Simulation summary

β-Al1.25In0.5Ga0.25O3/β-Al0.25Ga1.75O3 on β-Al0.25Ga1.75O3(010) by a dielectric-dependent hybrid + SOC => conduction band offset of β-Al0.25Ga1.75O3 with respect to β-Al1.25In0.5Ga0.25O3 -0.150 eV, calculated band gap of β-Al1.25In0.5Ga0.25O3 5.615 eV, calculated band gap of β-Al0.25Ga1.75O3 5.310 eV
bilayer Pb2Bi2Se5 by r2SCAN+rVV10 (remark: this method failed a lab check: work of separation) => work of adhesion (Wad) 0.303 J/m2
I-42d ZnSnAs2(100) on F-43m ZnSe(100), fit 2 by HSE06 (remark: not checked against measurements) => valence band offset of ZnSnAs2 with respect to ZnSe 1.38 eV, conduction band offset of ZnSnAs2 with respect to ZnSe -0.30 eV
interfacial Sn occupying Ga or In lattice sites in the In0.25Ga0.75As/GaAs(001) heterostructure, 0.78×10¹⁴ cm⁻² by r2SCAN => dopant energy at the interface relative to that in bulk GaAs -0.07 eV, dopant energy at the interface relative to that in bulk In0.25Ga0.75As 0.06 eV